elementary step CH2* + * → CH* + H* on Ni(111)
functional: r²SCAN+rVV10//rev-vdW-DF2
remark: the same calculation in rev-vdW-DF2 missed its lab check
reaction barrier measured from the adsorbed reactant: 0.35 eV

TiI4(a) → TiI3(a) + I(a) on the Al-terminated (110) face of Al3Ti
functional: optB88-vdW//rev-vdW-DF2
remark: the same calculation in rev-vdW-DF2 missed its lab check
reaction barrier measured from the adsorbed reactant: 0.08 eV
apparent activation energy relative to the gas-phase reactant: -2.33 eV

elementary step CH3C(C)OH* + * → CH3C(C)O* + H* on Ir(111)
functional: rev-vdW-DF2
remark: this method missed its lab check
reaction barrier measured from the adsorbed reactant: 0.43 eV

the reaction Co(tmeda)Cl2* → Co(CH3N(CH2)CH2CH2N(CH3)CH3)Cl2* + H* on Si-terminated CoSi2(111), tmeda: tetramethylethylenediamine
functional: RPBE//rev-vdW-DF2
reaction barrier measured from the adsorbed reactant: 1.21 eV
apparent activation energy relative to the gas-phase reactant: 0.88 eV

CCHCCHC(ads) → CHCCHC(ads) + C(ads) on Ru(10-11)
functional: optB88-vdW//rev-vdW-DF2
remark: the same calculation in rev-vdW-DF2 missed its lab check
reaction barrier measured from the adsorbed reactant: 0.55 eV

reaction H2* → 2 H* on Si-terminated C54-TiSi2(111) precovered with 8.8 Si per nm², slab area 1.36 × 10⁻¹⁴ cm² per cell
functional: r²SCAN+rVV10//rev-vdW-DF2
remark: the same calculation in rev-vdW-DF2 missed its lab check on clean surfaces' barriers; DFT didn't follow the whole path
reaction barrier measured from the adsorbed reactant: 0.83 eV
reverse activation barrier from the separately adsorbed products: 1.41 eV
apparent activation energy relative to the gas-phase reactant: 0.78 eV

reaction Mo((CH3)3CN)2(N(CH3)2)2* → Mo((CH3)3CN)2(CH3NCH2)(N(CH3)2)* + H* on Mo(321)
functional: rev-vdW-DF2
remark: this method missed its lab check; only an estimate, as no saddle converged; further bonds break past the saddle
reaction barrier measured from the adsorbed reactant: 0.44 eV
apparent activation energy relative to the gas-phase reactant: -4.17 eV

Ta(CH3OH)(CH3O)(NH)* → Ta(CH3O)(NH)* + CH3OH* on the N-terminated ε-TaN(10-11) surface
functional: optB88-vdW//rev-vdW-DF2
remark: the same calculation in rev-vdW-DF2 missed its lab check
reaction barrier measured from the adsorbed reactant: 0.65 eV

reaction Rh(CH2CCH2)(CO)2* → Rh(CO)2* + CH2CCH2* on Si-terminated MnP-type RhSi(011) (axes b < a < c)
functional: RPBE//rev-vdW-DF2
reaction barrier measured from the adsorbed reactant: 0.83 eV

SiF2(a) → SiF(a) + F(a) on Ti5Si3(0001)-Si/Ti
functional: r²SCAN+rVV10//rev-vdW-DF2
remark: the same calculation in rev-vdW-DF2 missed its lab check; run without spin, with rev-vdW-DF2's change with spin added; the program warned about an electronic state; the barrier may be too low, as DFT didn't follow the whole path
reaction barrier measured from the adsorbed reactant: 0.65 eV
apparent activation energy relative to the gas-phase reactant: -2.41 eV

MoCl5* dissociation into MoCl4* and Cl* on the Si-terminated (112) surface of tetragonal MoSi2 with 7.3 preadsorbed H atoms per nm², slab area 1.24 × 10⁻¹⁴ cm² per cell
functional: RPBE//rev-vdW-DF2
remark: the layer rearranges into a higher form than its reference, and a lower one may exist; it may split as it lands; the surface itself rearranges
reaction barrier measured from the adsorbed reactant: 0.64 eV

surface reaction CH3CH_ads → CH3_ads + CH_ads at the Al/Ni-terminated (110) surface of NiAl
functional: rev-vdW-DF2
remark: this method missed its lab check
reaction barrier measured from the adsorbed reactant: 1.08 eV

reaction Mo((CH3)3CN)2(N(CH3)2)(NH)* → Mo((CH3)3CN)2(N(CH3)2)N* + H* on Mo/N-terminated β-Mo2N(001)
functional: rev-vdW-DF2
remark: this method missed its lab check; the program warned about an electronic state
reaction barrier measured from the adsorbed reactant: 1.24 eV

reaction RuCl2(CO)2* → RuCl2(CO)* + CO* on Ru/Si-terminated CsCl-type RuSi(110)
functional: rev-vdW-DF2
remark: this method missed its lab check; further bonds break past the saddle
reaction barrier measured from the adsorbed reactant: 0.74 eV

reaction Co(Me-amd)2* → Co(CH3NC(CH3)NCH2)(Me-amd)* + H* on Co(0001), Me-amd: N,N'-dimethylacetamidinate
functional: RPBE//rev-vdW-DF2
remark: the reactant is unbound in this method, so this means little
reaction barrier measured from the adsorbed reactant: 1.00 eV

the reaction Rh(CH3C(O)CHC(CH2)O)* → Rh* + CH3C(O)CHC(CH2)O* on Rh(211)
functional: r²SCAN+rVV10//rev-vdW-DF2
remark: the same calculation in rev-vdW-DF2 missed its lab check; the barrier may be far too high, as the path may not begin at the reactant's lowest pose; the slab's lower magnetic state isn't used
reaction barrier measured from the adsorbed reactant: 1.02 eV

cyclo[C(O)CHCHCHCHCHCHCH]* → cyclo[C(O)CCHCHCHCHCHCH]* + H* on Cu(111)
functional: optB88-vdW//rev-vdW-DF2
remark: the same calculation in rev-vdW-DF2 missed its lab check
reaction barrier measured from the adsorbed reactant: 1.40 eV

the reaction AlHI2* → AlHI* + I* on Al-terminated γ-TiAl(110)
functional: rev-vdW-DF2
remark: this method missed its lab check
reaction barrier measured from the adsorbed reactant: 0.21 eV
apparent activation energy relative to the gas-phase reactant: -2.07 eV

the reaction cyclo[C(CH3)(SiI2)CHCHCHCH]* → (MeCp)* + SiI2* on Si-terminated PtSi(011) (axes b < a < c)
functional: RPBE//rev-vdW-DF2
reaction barrier measured from the adsorbed reactant: 1.34 eV

decomposition of adsorbed Al(Me-amd)(C2H5) to adsorbed Al(Me-amd) and C2H5 fragments on the Al/Ir termination of IrAl(110), Me-amd: N,N'-dimethylacetamidinate
functional: rev-vdW-DF2
remark: this method missed its lab check; an earlier saddle may be higher
reaction barrier measured from the adsorbed reactant: 0.41 eV

reaction AlH(N(CH3)2)2* → AlH(N(CH3)2)* + N(CH3)2* on Al-terminated Al3Ta(110)
functional: r²SCAN+rVV10//rev-vdW-DF2
remark: the same calculation in rev-vdW-DF2 missed its lab check
reaction barrier measured from the adsorbed reactant: 1.14 eV
apparent activation energy relative to the gas-phase reactant: -2.16 eV

the reaction SiIN(C(CH3)(NCH(CH3)2))(CH(CH3)2)* → iPr-amd* + SiI* on Ni/Si-terminated NiSi(111), iPr-amd: N,N'-diisopropylacetamidinate
functional: rev-vdW-DF2
remark: this method missed its lab check; the surface itself rearranges; the saddle has no imaginary mode on a rigid slab; the saddle is mainly another motion than the bond's breaking
reaction barrier measured from the adsorbed reactant: 0.27 eV